Calculated properties

| compound | space group | theory | remark | result |
|---|---|---|---|---|
| orthorhombic HgCd2SSe2 | Imm2, orthorhombic | DFT (PBEsol) | without LO-TO splitting | highest-frequency Γ mode without LO–TO splitting 251 cm⁻¹ |
| hexagonal YNi2In | P63/mmc, hexagonal | hybrid DFT (HSE06) | doubtful: it includes the strain energy of another functional's geometry | enthalpy of formation -0.46 eV/atom |
| tetragonal Ca3PBrCl2 | P4/mmm, tetragonal | WC | - | average volume per atom 26.3 Å^3/atom |
| orthorhombic Cu4Al4Se7S | Imm2, orthorhombic | PET-MAD-S 1.6 (machine-learned potential) | without LO-TO splitting | highest-frequency Γ mode without LO–TO splitting 401 cm⁻¹ |